DFT results

compound & space group & case & functional & remark & result \\
\hline
surface reaction Al(C$_{2}$H$_{5}$)Br* → Al(C$_{2}$H$_{5}$)* + Br* on the Al-terminated γ-TiAl(110) surface & - & - & RPBE//rev-vdW-DF2 & this method puts whole depositions too far uphill & ΔE$_{rxn}$ (species adsorbed separately) 0.05 eV \\
4H-SiC & P63mc & vacancy of C next to a vacancy of Si, 4H polytype, charge -1, spin 1/2, on the quasi-cubic site of C and the quasi-cubic site of Si, about Cs symmetry, nucleus: C with 4 Si at 1.88 to 1.90 Å, 2.93 Å from the atom with the most spin, mean of 2 alike & hybrid DFT (HSE06) & - & ¹³C Fermi contact term a 14.6 MHz; dipolar ¹³C hyperfine coupling constant T (A∥ = a$_{iso}$ + 2T) 4.34 MHz; integrated spin magnetization in the atom's Voronoi volume 0.038 electrons; PAW-sphere s spin population of the atom 0.003 electrons; PAW-sphere p spin population of the atom 0.022 electrons \\
ruthenium (Ru) & P6$_{3}$/mmc, #194 & substitutional Be solute on the Ru site at the (0001) deformation fault (I2) & DFT (r2SCAN) & - & Bader charge of Be at the site nearest the fault plane 1.30 e; distance between beryllium and its closest atom, for Be on the site nearest the fault plane 2.656 Å; beryllium Bader net charge away from the fault (bulk-like site) 1.42 e; Be nearest-neighbour distance far from the fault plane 2.622 Å; defect relaxation volume away from the fault, in the bulk-like region -2.9 Å³ \\
the gas-phase reaction TaCl5(C2H4) → TaCl5 + C2H4 & - & - & r2SCAN-D4//PBE0-D3(BJ) & not checked against measurements & enthalpy of bond dissociation at 298 K 23.1 kJ/mol \\
BF$_{3}$ on hydroxylated hexagonal La$_{2}$O$_{3}$(0001) at 10.0 OH nm⁻² & - & coverage 0.83 per nm², intact & HSE06-D3//r2SCAN+rVV10 & not checked against measurements; one of several forms of this termination; the surface is metastable, as it has a lower form & adsorption energy, defined as E(adsorbate/surface) − E(surface) − E(free adsorbate) -2.44 eV \\
YAl$_{3}$N$_{4}$ & Cm, #8 & Y-site Zn, an ordered alloy & DFT (r2SCAN) & this charge state isn't settled & Bader charge on Zn for defect charge state q = +2 0.97 e \\
alpha-Al2O3 & R-3c & C on Al's site, charge 0, spin 1/2, about C3 symmetry, nucleus: Al with 6 O at 1.86 to 1.96 Å, 5.72 Å from the atom with the most spin, mean of 3 alike & PBEsol on HSE06 geometries & - & e²qQ/h of ²⁷Al 1.74 MHz; integrated spin magnetization in the atom's Voronoi volume 0.001 electrons \\
a-HfO$_{2}$ with a surface OH coverage of 6.7 per nm² & - & reaction Hf(NMe2)4 → HfC8H24N4(H)* (in which the surface's O-H bond parts, with what it took from the surface in brackets; Hf(NMe2)4 = tetrakis(dimethylamido)hafnium) at a full inhibitor layer of methanesulfonic acid (bound by MeSO3H + OH* → CH3SO3* + H2O; 4.2 per nm²), 1.19 nm² cell, gas at 10 Pa & transition-state theory on r2SCAN+rVV10 & not checked against measurements; one patch of a glass that a learned potential made; other bonds change too; with estimated vibrations & log10 of the prefactor of the reaction from the adsorbed state in s⁻¹ at 250 °C 15.5; log10 of the forward rate constant from the adsorbed state (s⁻¹) at 250 °C -0.4 \\
cassiterite (tin dioxide) & - & H in an interstitial position neighboring the Sn vacancy, charge -2, spin 1/2, about C1 symmetry, nucleus: Sn with 6 O at 2.02 to 2.07 Å, 2.07 Å from the atom with the most spin & PBEsol on HSE06 geometries & the isotropic part lacks core polarization & isotropic ¹¹⁹Sn hyperfine coupling constant A$_{iso}$ 241 MHz; anisotropic part (A∥ − a)/2 of the ¹¹⁹Sn hyperfine interaction 4.24 MHz \\
bare (100) face of TiN & - & surface Ti atom (bonded to 5 N, and to F of the adsorbate; 0.1 Å above the adsorbate-free surface's top heavy atom; one of 2 alike) beside reacted octafluorocyclobutane (split into C4F6 (on Ti) and 2 × F (on Ti)), coverage 0.86 per nm² & r2SCAN ΔSCF on r2SCAN+rVV10 geometries & its lab check passed, but had no case like this; its calibration, in a metal, may not carry over; other products may be lower & Ti 2p3/2 BE (vs. E$_{F}$, one-point calibration to experiment) 455.56 eV \\
reaction Ru(tmm)(CO)2* → Ru(CO)2* + tmm* on Al-terminated RuAl(100) & - & tmm: trimethylenemethane & harmonic transition-state theory on r2SCAN+rVV10//rev-vdW-DF2 & the same calculation in rev-vdW-DF2 missed its lab check on barriers & log10 of the backward rate constant in site⁻¹ s⁻¹ at 300 °C and unit coverages 8.6 \\
gaseous TeO2(OH) & - & name: hydroxodioxotellurium & ωB97M-V//ωB97X-D3(BJ) & - & cation energy change on optimisation from the neutral molecule's geometry (cation isomerises) -1.35 eV; energy of the optimised anion relative to the vertically formed anion -0.41 eV \\
α-cristobalite SiO2(101) with 4.9 single silanols per nm² & - & Hf atom (in C7H11HfO2; bonded to 2 O and 5 C, and to O of the surface) of the adsorbed product of the step O-Hf(MeCp)2(OMe)* + H2O → O-Hf(MeCp)(OH)(OMe)* + MeCpH (earlier: Hf(MeCp)2Me(OMe) binds at O-H and loses Me as CH4), coverage 0.61 per nm² & r2SCAN ΔSCF on r2SCAN+rVV10 geometries & its lab check passed, but had no case like this; its calibration, in a metal, may not carry over; the product may have lower forms; less sure for a transition metal in a compound & Hf 4f7/2 core ionization energy (relative to the vacuum level of the surface with no adsorbate, calibrated using one experimental peak) 22.14 eV \\
bare a-InGaZnO$_{4}$ & - & Cl atom (bonded to Ta; Cl-Ta 2.32 Å) of intact adsorbed TaCl5, coverage 0.86 per nm² & PBEsol ΔSCF on r2SCAN+rVV10 geometries & not checked against measurements; one small patch, and a learned potential made the glass; partly dissociated, with a bond stretched by over 18%; a bond of the surface opens & shift in chlorine 2p3/2 binding energy from that of chlorine bonded to tantalum at a distance of 2.27 Å in TaCl$_{5}$ vapour -1.75 eV \\
BHCl$_{2}$* → BCl$_{2}$* + H* on Ni(111) & - & - & rev-vdW-DF2 & not checked against measurements & ΔE$_{rxn}$ (species adsorbed separately) -0.12 eV \\
fcc-Ir Σ9 ATGB with boundary planes (5 5 11) and (1 1 13) and rotation axis [1-10] & - & - & PBEsol + Landauer transport & the same calculation in r2SCAN missed its lab check & specific resistance 0.559 fΩ m²; mean electron reflection probability for incidence from the (5 5 11) grain 53.0 %; mean electron reflection probability for incidence from the (1 1 13) grain 53.4 %; area-normalised Landauer conductance, G/A 0.9515 ×10¹⁵ S/m² \\